Formula & Space group & System & Method & Remark & Energy of formation [eV per atom] \\
\hline
ordered In$_{0.75}$Ga$_{0.25}$Se & P3m1, No. 156 & - & PBEsol+D3(BJ) & doubtful: it includes the strain energy of another functional's geometry & -0.46 \\
Ga4C & P-43m & - & rev-vdW-DF2 & - & 0.49 \\
Pd$_{3}$Cd$_{3}$As$_{2}$ & Pm, No. 6 & - & DFT-PBE & - & -0.21 \\
Lu$_{2}$ScAlO$_{6}$ & R$\bar{3}$, No. 148 & R-3 order with 64% unlike pairs & DFT-PBE & doubtful: it includes the strain energy of another functional's geometry & -3.29 \\
CdHgAsCl & P3m1, No. 156 & - & DFT (LDA) & doubtful: it includes the strain energy of another functional's geometry & -0.30 \\
Ba2LuSbO6 & Fm-3m & - & DFT-PBEsol & - & -2.84 \\
Pb2SnTiO6 & P4/mmm & - & DFT-PBE & - & -1.80 \\
SnNiTe2 & R-3m & - & vdW-DF & - & -0.02 \\